Q: What does PBE+U give for rhombohedral Al3 Cr1 O6 in R3, #146 (under 3 GPa)?
A: The maximum atom-resolved spin moment is 2.831 Bohr magnetons.

Task: estimate the PBEsol+D3(BJ) result for CdZnTe2 in P-4m2 (-0.8% uniaxial strain along [001]).
Answer: direction-averaged hole mass mh (harmonic mean) 0.188 m_e, strain energy 0.154 meV atom⁻¹ and uniaxial stress (tension positive) -0.208 GPa

Q: What does PBE+rVV10L give for tetragonal Fe1 Ge1 Ir3 Ni3 in P4mm, #99 (remark: not the ground state; doubtful: it includes the strain energy of another functional's geometry)?
A: The formation enthalpy is -0.08 eV per atom.

Q: What does rev-vdW-DF2 give for trigonal C1 Ge2 Pb1 in P3m1, #156 (under 2 GPa)?
A: The DOS near EF (about ±0.2 eV) is 0.489 states/eV per atom.

Q: What does SCAN give for a sheet of TiSn2S3Se3 (+0.5% uniaxial strain along a shortest lattice vector) (remark: doubtful)?
A: The EA is 6.06 eV.

Q: What does GGA-PBEsol give for MoWO6 in P4mm?
A: The a-axis lattice constant is 5.304 Å, the c lattice constant is 3.964 Å, the density is 5.596 g/cm3 and the average distance from each atom to its closest neighbor is 1.817 Å.

Q: What does PET-OMAD-S (machine-learned potential) give for CdMg4S5 in R3m?
A: The formation enthalpy is -1.26 eV per atom.

Task: estimate the GGA-PBEsol result for tetragonal Al1 Ga1 Mg1 Se4 in I-4, #82 (under 2 GPa).
Answer: softest optical mode frequency at q = 0 (negative if unstable) 78.15 cm⁻¹, mean electronic dielectric constant ε∞ 6.489, mean long-wavelength refractive index 2.547 and optical anisotropy Δn (ne − no) 0.044

Task: estimate the GGA-PBEsol result for rhombohedral ordered Sn0.5Ge0.5S0.5Se0.5 in R3m, #160 (remark: doubtful: it relaxed to a cell whose proportions differ from the given one's by over 8%).
Answer: average volume per atom 22.7 Å3/atom

Task: estimate the GGA-PBE result for La2Au2GeIn in P3m1 (+2% uniaxial strain along [1-100]).
Answer: DOS near EF (about ±0.2 eV) 0.668 states/eV per atom, strain energy 1.647 meV atom⁻¹ and uniaxial stress (tension positive) 0.934 GPa

Q: What does PET-OMAD-S (machine-learned potential) give for W2Si3C5 in I-4m2 (-2% biaxial strain in the (001) plane)?
A: The strain energy is 8.743 meV atom⁻¹ and the half-trace of the in-plane stress tensor (compression negative) is -6.431 GPa.

Task: estimate the GGA-PBEsol result for monoclinic Ge4 Mo1 V1 in P21/m, #11 (uniaxial strain ∥ [100]: -1%).
Answer: longest V bond length in the first coordination shell 2.864 Å and average Poisson strain 0.275 %

Q: What does r²SCAN give for cubic BaZrO3 in Pm-3m?
A: The electron band mass is 0.51 m_e.

Q: What does PBE+U give for orthorhombic Cr1 Ga1 O5 Sr2 in Ima2, #46?
A: The a-axis lattice constant is 15.18 Å, the unit-cell edge length b is 5.834 Å and the c lattice constant is 5.605 Å.

Q: What does GGA-PBEsol give for orthorhombic O2 Si1 in Ima2, #46 ((100) plane strained biaxially by +2.25%, remaining dimensions unchanged)?
A: The average distance from each atom to its closest neighbor is 1.616 Å, the shortest O–X distance (X in the first shell) is 1.611 Å and the longest O bond length in the first coordination shell is 1.624 Å.

Q: What does GGA-PBE give for orthorhombic Au1 Cu2 Sn1 in Amm2, #38?
A: The longest Sn bond length in the first coordination shell is 3.145 Å.

Q: What does SevenNet-0 (machine-learned potential) give for MnFePtNi5 in Immm (remark: without LO-TO splitting)?
A: The top zone-centre optical mode is 268 cm⁻¹.

Task: estimate the PET-OMat-S (machine-learned potential) result for orthorhombic Mo1 Si6 W2 in C222, #21 (ε_biax = -2% in the (001) plane).
Answer: softest optical mode frequency at q = 0 (negative if unstable) 145.4 cm⁻¹

Q: What does GGA-PBE give for monoclinic Ag2 Au3 Pd2 Si3 in P2/m, #10 (remark: doubtful: it includes the strain energy of another functional's geometry)?
A: The formation enthalpy is -0.07 eV per atom.

Q: What does r²SCAN give for Al4NAs2Sb in Pmm2?
A: The density is 4.050 g/cm3, the average distance from each atom to its closest neighbor is 2.310 Å, the a-axis lattice constant is 3.871 Å, the unit-cell edge length b is 3.895 Å, the c lattice constant is 10.70 Å and the mean radius of the first coordination shell around the aluminum site is 2.334 Å.

Task: estimate the HSE06@PBE result for orthorhombic Mg2 S1 Se2 Zn1 in Cmc21, #36 (using the Mg2CdSe2S cell parameters).
Answer: calculated bandgap energy 3.10 eV

Task: estimate the PBE0 result for α-Li3N (ε_biax = -1.5% in the (10-10) plane).
Answer: calculated smallest direct gap 3.071 eV

Task: estimate the DFT-LDA result for L12 PdAu3 in Pm-3m, #221 (remark: doubtful).
Answer: DOS near EF (about ±0.2 eV) 0.313 states/eV per atom

Task: estimate the SCAN result for rhombohedral As3 Lu1 W1 in R-3c, #167 (under 8 GPa).
Answer: calculated bandgap energy 0.00 eV